DFT (r2SCAN) predicts that Mg2STe [P3m1] (at 2 GPa) has a lowest zone-centre optic mode frequency (negative when imaginary) of 63.17 1/cm, an average κL at 300 K of 11.74 W/mK, a lattice contribution to the thermal conductivity normal to the c axis at 300 K of 12.74 W/mK and a mean phonon thermal conductivity κph at 300 K, excluding phonon-isotope scattering of 12.29 W/mK.
DFT (PBEsol) gives orthorhombic WP2 ((100)-plane biaxial strain: -2%) a lowest zone-centre optic mode frequency (negative when imaginary) of 169.9 1/cm.
MACE-MPA-0 (machine-learned potential) predicts that CdAc2O4 [I4/mmm, #139] (lattice fixed to that of MgAc2O4) has a lowest zone-centre optic mode frequency (negative when imaginary) of -103.1 1/cm.
DFT (PBEsol) predicts that ordered Be2Zr0.5Ti0.5 [Immm, #71] ((001)-plane biaxial strain: +0.5%) has a lowest zone-centre optic mode frequency (negative when imaginary) of 84.81 1/cm.
DFT (r2SCAN) gives Hf2Ge [I4/mcm, #140] (shear strain of +4.5% between the [001] and [110] directions) a lowest zone-centre optic mode frequency (negative when imaginary) of 91.26 1/cm.
r²SCAN+D3(BJ) predicts that NbPt2S3Se3 [P3m1, #156] has a lowest zone-centre optic mode frequency (negative when imaginary) of 24.73 1/cm.
DFT (PBEsol) gives HfAu4Zn [Cmmm, #65] a lowest zone-centre optic mode frequency (negative when imaginary) of 23.64 1/cm, an electron-phonon coupling constant λ of 0.385 and an electron mean free path at 300 K of 8.575 nm.
hybrid DFT (HSE06) predicts that Cu5Ge [R32, #155] ((0001)-plane biaxial strain: +1.6%) has a lowest zone-centre optic mode frequency (negative when imaginary) of 99.36 1/cm.
DFT (PBEsol) predicts that CuGePSe [R3m] has a lowest zone-centre optic mode frequency (negative when imaginary) of 59.81 1/cm.
DFT (r2SCAN) gives In5N2P2As [R3m] (+2.4% biaxial strain in the (0001) plane, other dimensions held) a lowest zone-centre optic mode frequency (negative when imaginary) of 36.41 1/cm.
PET-MAD-S 1.6 (machine-learned potential) predicts that Ga2AsTe [R-3m, #166] has a lowest zone-centre optic mode frequency (negative when imaginary) of 61.25 1/cm.
r²SCAN+rVV10 predicts that ZrTi2SSe5 [P3m1] (on the lattice of ZrSn2SSe5) has a lowest zone-centre optic mode frequency (negative when imaginary) of -28.66 1/cm.
PET-OMAD-S (machine-learned potential) gives ordered Mo0.25W0.75N [Amm2, #38] a lowest zone-centre optic mode frequency (negative when imaginary) of 111.1 1/cm.
MEAM (force field) predicts that VNi [P2_1/m, #11] (uniaxial strain ∥ [010]: -0.8%) has a lowest zone-centre optic mode frequency (negative when imaginary) of 163.4 1/cm.
DFT (r2SCAN) gives WPtCu [P4/nmm, #129] ((110)-plane biaxial strain: +1%) a lowest zone-centre optic mode frequency (negative when imaginary) of 49.55 1/cm.
DFT (r2SCAN) gives Au4Si [I-42m] (-4.5% uniaxial strain along [110], other dimensions held) a lowest zone-centre optic mode frequency (negative when imaginary) of 33.86 1/cm.
DFT (PBEsol) gives LiNbO3-type MgTiO3 [R3c, #161] a lowest zone-centre optic mode frequency (negative when imaginary) of 241.5 1/cm, a mean clamped-ion dielectric constant of 5.158, an average κL at 300 K of 11.41 W/mK, a lattice contribution to the thermal conductivity normal to the c axis at 300 K of 11.58 W/mK, a κph ∥ c at 300 K of 11.06 W/mK and a mean phonon thermal conductivity κph at 300 K, excluding phonon-isotope scattering of 11.53 W/mK. When MgTiO3 (R-3) is measured, the thermal conductivity is 7.53 W/(m K) (commercial dielectric ceramic grade) and the thermal conductivity is 6.7 W/(m K) (ceramic, 298 K, 1.7% porosity).
DFT (PBEsol) gives VTi2SiC4 [P3m1] a lowest zone-centre optic mode frequency (negative when imaginary) of 88.71 1/cm.
GFN1-xTB (tight binding) gives TaSi3CGe3 [Pmm2, #25] a lowest zone-centre optic mode frequency (negative when imaginary) of 32.18 1/cm.
PET-OMat-S (machine-learned potential) predicts that ordered Hg0.2Zn0.8Te [R3m, #160] has a lowest zone-centre optic mode frequency (negative when imaginary) of 21.83 1/cm.
DFT (r2SCAN) gives AlGa2NAs2 [Imm2, #44] a lowest zone-centre optic mode frequency (negative when imaginary) of 73.15 1/cm.
MACE-MPA-0 (machine-learned potential) gives Zr6ZnAg [Pm-3, #200] a lowest zone-centre optic mode frequency (negative when imaginary) of 72.43 1/cm.
DFT (r2SCAN) predicts that Ir2RhAl3 [Cmmm] (+2% biaxial strain in the (001) plane, other dimensions held) has a lowest zone-centre optic mode frequency (negative when imaginary) of 103.6 1/cm.
DFT (LDA) predicts that La2PSe [P4/mmm] has a lowest zone-centre optic mode frequency (negative when imaginary) of 83.90 1/cm.
DFT (r2SCAN) gives ordered Y3Al0.5Ga0.5N [Fm-3m, #225] (shear strain of +2.25% between the [110] and [001] directions) a lowest zone-centre optic mode frequency (negative when imaginary) of 45.22 1/cm.
PET-OMAD-S (machine-learned potential) gives InCu2Sn4 [R-3m, #166] ((11-20)-plane biaxial strain: -2%) a lowest zone-centre optic mode frequency (negative when imaginary) of 52.48 1/cm.
DFT (PBEsol) predicts that Ca3AlN3 [P4/mmm, #123] (uniaxial strain ∥ [001]: +2%) has a lowest zone-centre optic mode frequency (negative when imaginary) of 116.0 1/cm.
DFT (r2SCAN) predicts that Sr2BiH2 [I4/mmm, #139] has a lowest zone-centre optic mode frequency (negative when imaginary) of 76.59 1/cm.
DFT (r2SCAN) gives Zn2HfO4 [C2/m] (+1% biaxial strain in the (010) plane, other dimensions held) a lowest zone-centre optic mode frequency (negative when imaginary) of 85.89 1/cm.
WC predicts that C15 TiCo2 has a lowest zone-centre optic mode frequency (negative when imaginary) of -56.30 1/cm.
DFT (PBEsol) gives TiTaSi2 [P2/m, #10] a lowest zone-centre optic mode frequency (negative when imaginary) of -59.34 1/cm.
SevenNet-0+D3(BJ) (machine-learned potential) gives CuCdI3 [C2/m, #12] a lowest zone-centre optic mode frequency (negative when imaginary) of 21.68 1/cm.